Q: What does harmonic transition-state theory on r2SCAN+rVV10//rev-vdW-DF2 give for dissociation of adsorbed cyclo[C(CH₃)(SiH₃)CHCHCHCH] into adsorbed MeCp and adsorbed SiH₃ on Si-terminated HfSi(210), with axes b < c < a (remark: the same calculation in rev-vdW-DF2 missed its lab check on barriers)?
A: The log10(k_f/s⁻¹) at 200 °C is 9.5, the log10(k_f/s⁻¹) at 300 °C is 10.2, the log10(k_f/s⁻¹) at 400 °C is 10.6, the log10 k_b (s⁻¹ per site, unit coverages) at 300 °C is 3.0 and the base-10 logarithm of the reactive sticking coefficient at 300 °C is 0.0.

Q: What does harmonic transition-state theory on optB88-vdW//rev-vdW-DF2 give for the reaction SiHCl₃* → SiHCl₂* + Cl* on Si-terminated tetragonal WSi₂(112) precovered with 9.6 CO per nm² (surface cell area 1.24 nm²) (remark: the same calculation in rev-vdW-DF2 missed its lab check on clean surfaces' barriers; the surface itself rearranges; the layer rearranges into a lower form than its reference; the layer has a lower arrangement that the search missed; counts from the reactant's rearranged layer; the top may be too high, as its layer is in a higher form than the reactant's; the search may have missed a lower arrangement of the layer; may include a further rebuilding of the surface; the layer is metastable)?
A: The log10(k_f/s⁻¹) at 200 °C is 0.6, the log10(k_f/s⁻¹) at 300 °C is 2.6 and the log10(k_f/s⁻¹) at 400 °C is 4.0.

Q: What does harmonic transition-state theory on r2SCAN+rVV10//rev-vdW-DF2 give for dissociation of adsorbed SiH₃Cl into adsorbed SiH₃ and adsorbed Cl on Si-terminated MnP-type RhSi(011) (axes b < a < c) precovered with 12.6 Si atoms/nm² (surface cell area 1.58 nm²) (remark: the same calculation in rev-vdW-DF2 missed its lab check on clean surfaces' barriers; the search may have missed a lower arrangement of the layer)?
A: The log10(k_f/s⁻¹) at 200 °C is 6.7, the log10(k_f/s⁻¹) at 300 °C is 7.6, the log10(k_f/s⁻¹) at 400 °C is 8.1 and the base-10 logarithm of the reactive sticking coefficient at 300 °C is -4.6.

Q: What does harmonic transition-state theory on RPBE//rev-vdW-DF2 give for the reaction Ir(MeCp)(cod)* + O* → Ir(MeCp)* + cyclo[CH(O)CH2CH2CHCHCH2CH2CH]* on Ir(111) precovered with 5.0 O per nm² (1.61 nm² cell, cod: 1,5-cyclooctadiene) (remark: DFT didn't follow the whole path; may be too fast, as any rise to the separated fragments isn't counted)?
A: The 200 °C forward rate constant per site at unit coverages, log10(k/s⁻¹) is -8.9, the 300 °C forward rate constant per site at unit coverages, log10(k/s⁻¹) is -4.8 and the 400 °C forward rate constant per site at unit coverages, log10(k/s⁻¹) is -1.9.